formula; space group; system; theory; remark; result
diamond cubic Si; Fd-3m; point defect Te_Si, net charge +1, 1 unpaired e⁻, 1E20 defects/cc, free-carrier scattering omitted; PBEsol (partly with r2SCAN force constants) + T-matrix and Boltzmann transport; "the same calculation in r2SCAN missed its lab check on dopants that give free carriers; leaves out scattering by the defect's spin or reorientation; from a small supercell, whose images affect the defect strongly; sensitive to a small gap between the defect's levels"; "reduction of the lattice thermal conductivity at 300 K 59 %; added thermal resistivity at 300 K 11 m K/kW"
fluorosilicate glass (SiOF) with 7% F (modelled as Si36F8O68); -; one H2 molecule; PBE0-D3(BJ) on r2SCAN+rVV10 geometries; "not checked against measurements; the glass is a bond-switching model"; "barrier to permeation (highest point of the easiest path through the glass, relative to the free gas, median over 5 cells) 0.19 eV; barrier to diffusion (highest point of the easiest path through the glass, relative to the lowest site, median over 5 cells) 0.33 eV"
sapphire (Al₂O₃); -; point defect C_O, charge 0, spin 1, about C2 symmetry, nucleus: Al with 5 O at 1.86 to 1.99 Å and 1 C at 1.94 Å, 1.94 Å from the atom with the most spin, mean of 2 alike; HSE06 hybrid DFT; the isotropic part lacks core polarization; "principal ²⁷Al hyperfine value (smallest in size) 0.02 MHz; principal ²⁷Al hyperfine value (middle in size) -0.89 MHz; principal ²⁷Al hyperfine value (largest in size) 10.2 MHz"
O-deficient monoclinic ZrO₂ (P21/c) with 3.12% of O sites vacant and uncompensated; -; fully relaxed Zr₃₂O₆₂ supercell; r2SCAN+rVV10; not checked against measurements; "shortest edge of the pseudocubic cell 5.123 Å; middle edge of the pseudocubic cell 5.233 Å; longest edge of the pseudocubic cell 5.276 Å"
InGaZnO₄ in the amorphous phase; -; "O atom (bonded to 2 In and 1 Ga; to 3 In and 1 Ga without the defect; 3.47 Å from the defect) at interstitial H (charge -1; as a hydroxyl; nearest metals Ga at 2.4 Å, Ga at 2.6 Å, Zn at 2.9 Å, In at 2.9 Å and Zn at 3.0 Å)"; r2SCAN meta-GGA; "such values missed their lab check; a learned potential made the glass; it may ionize in a larger cell; metals trap two of the electrons, and in HSE06 such forms are almost never as stable as charge +1; includes a lasting rearrangement of the glass"; "quadrupole coupling C_Q of ¹⁷O 4.36 MHz; field-gradient asymmetry η 0.26"
hafnon (HfSiO₄); -; nearest-neighbor Hᵢ–Hᵢ pair, most stable configuration of each charge state; r2SCAN meta-GGA; "the pair may not be bound; not checked against measurements"; "lowest principal value of the elastic dipole (positive if it expands the crystal) (charge +2, Fermi level at the valence band top) -0.2 eV; middle principal value of the elastic dipole (positive if it expands the crystal) (charge +2, Fermi level at the valence band top) 6.4 eV; highest principal value of the elastic dipole (positive if it expands the crystal) (charge +2, Fermi level at the valence band top) 12.5 eV"
TiCl₄/NiO(100), clean surface; -; associative (non-dissociative) adsorption at 0.73 nm⁻²; HSE06-D3//r2SCAN+rVV10; "not checked against measurements; no Hubbard U"; adsorption energy (negative if bound) -2.81 eV
α-quartz SiO2(0001) with 9.7 F per nm²; -; etch step (*O)2SiF2 + CF4(g) → (*O)SiF3 + *OCF3 (CF4 breaking the Si-O back bond), 1.44 nm² cell; r2SCAN+rVV10; one edge is a state of the slab's back; "calculated gap of the thin slab with its surface states (before the step) 6.57 eV; calculated gap of the thin slab with its surface states (at the transition state) 2.51 eV; calculated gap of the thin slab with its surface states (with the products adsorbed) 6.56 eV"